First-principles data

WOsB₄ (10-11) (space group P-6m2, hexagonal) / r2SCAN / E_surf: 3.1 J/m²
cubic CsPbF3 (space group Pm-3m), (110) surface / r2SCAN / E_surf: 0.1 J/m²
TiRh₂Cu (100) (space group P4/mmm, tetragonal) / r2SCAN / E_surf: 2.3 J/m²
γ-Ge3N4 (space group Fd-3m), (110) surface / r2SCAN+rVV10 (remark: may be polar) / E_surf: 2.6 J/m²
K₂PdO₂ (001) (space group Immm, orthorhombic) / r2SCAN+rVV10 / E_surf: 0.6 J/m²
La₂YRh₂ (10-11) (space group R-3, rhombohedral) / r2SCAN+rVV10 / E_surf: 1.0 J/m²
HfV₂N (001) (space group P4/nmm, tetragonal) / r2SCAN+rVV10 / E_surf: 1.9 J/m²
LaRuGe₃ (112) (space group I4mm, tetragonal) / r2SCAN / E_surf: 1.2 J/m²
Cs2Mg2(SO4)3 (space group P3), (0001) surface / r2SCAN / E_surf: 0.2 J/m²
Th3Ni3Sb4 (space group I-43d), (110) surface, no spin / r2SCAN+rVV10 / E_surf: 1.6 J/m²
ThGa₂ (11-21) (space group P6/mmm, hexagonal) / PBE / E_surf: 1.3 J/m²
orthorhombic beryllium silicon nitride (010) / r2SCAN+rVV10 / E_surf: 2.8 J/m²
ZnGa7Te8 (space group R3m), (0001) surface / r2SCAN / E_surf: 0.1 J/m²
rhodium trifluoride (11-20) (space group R-3c, rhombohedral) / r2SCAN+rVV10 / E_surf: 1.5 J/m²
PbCd₂Br₆ (0001) (space group R-3m, rhombohedral) / r2SCAN+rVV10 / E_surf: 0.1 J/m²
ThRu₃B₂ (20-21) (space group P6/mmm, hexagonal) / r2SCAN / E_surf: 2.1 J/m²
hafnon (hafnium silicate), (310)-oriented surface / r2SCAN+rVV10 / E_surf: 1.6 J/m²
ditungsten carbide (121) (space group Pbcn, orthorhombic) / r2SCAN / E_surf: 2.9 J/m²
ordered SrHf₀.₅Zr₀.₅Sb (001) (space group P-4m2, tetragonal) / r2SCAN+rVV10 / E_surf: 0.4 J/m²
FeSi-type osmium monosilicide (100) (space group P2₁3, cubic) / r2SCAN / E_surf: 2.4 J/m²
LiBaPt₂Al₂ (0001) (space group P-3m1, trigonal) / r2SCAN+rVV10 / E_surf: 1.0 J/m²
Hf4CS (space group P63/mmc), (0001) surface, another cut / r2SCAN / E_surf: 2.1 J/m²
MgPd₂Tl (331) (space group Fm-3m, cubic) / r2SCAN+rVV10 / E_surf: 1.3 J/m²
WMnB (112) (space group Pnma, orthorhombic) / r2SCAN / E_surf: 3.2 J/m²